Computed values

## CdHOBr (P63mc), +1.5% biaxial strain in the (0001) plane
DFT-r2SCAN results
lattice constant a: 3.823 Å
c-axis length: 10.49 Å
mass per unit volume: 5.234 g cm⁻³
mean nearest-neighbour distance: 1.766 Å
shortest bond length from Cd to its first coordination sphere: 2.319 Å
maximum first-shell Cd–neighbour separation r_max: 2.319 Å

## La4N2S3 (C2/c, #15)
optB88-vdW results
remark: doubtful: it includes the strain energy of another functional's geometry
ΔEf: -2.14 eV per atom